{"compound": "IrB", "space_group": "Pnma", "system": "(100) surface, 11.5 Å film", "method": "SCAN+rVV10", "workfunction [eV]": 4.8}
{"compound": "orthorhombic Ga2InBa5", "space_group": "Fmmm", "system": "Zn on the Ga site, sublattice concentration 1/8", "method": "SevenNet-l3i5 (machine-learned potential)", "substitution energy [eV]": 0.4}
{"compound": "La2RuNi3Si4", "space_group": "P-4m2", "system": "Cu substituting for Ru, 1 in 4", "method": "DFT (PBEsol)", "density of states N(E) averaged over approximately EF ± 0.4 eV [states/eV per atom]": 0.535}
{"compound": "Zr4PtGa", "space_group": "P4/mcc", "method": "OFR2", "remark": "doubtful: it includes the strain energy of another functional's geometry", "ΔHf [eV atom⁻¹]": -0.6}